Calculations on missing O atom with H added, near the boundary of amorphous Al2O3 on amorphous InGa3Zn2O8 (a-InGa3Zn2O8 side of interface 1, d = 2.6 Å) with DFT (r2SCAN) (remark: one site in one model; one charge is only metastable; the glass itself may hold the carrier; the passivant doesn't stay bonded at the defect; includes a wider rearrangement of the stack; the same calculation in HSE06 missed its lab check) yield a transition level above valence band of amorphous InGa3Zn2O8 (+3/+1) of 1.74 eV. Calculations on an O vacancy with added 2 H near the interface of amorphous HfO2 on amorphous InGa3Zn2O8 (0.1 Å into the amorphous HfO2 from interface 2) with TASK (remark: one site in one model; one charge is only metastable; the passivant doesn't stay bonded at the defect; includes a wider rearrangement of the stack; the same calculation in HSE06 missed its lab check) yield a transition level above valence band of amorphous InGa3Zn2O8 (+4/+3) of 3.89 eV.